DFT results

NaKClI (R3m), at 2 GPa by r2SCAN → calculated smallest direct gap 4.207 eV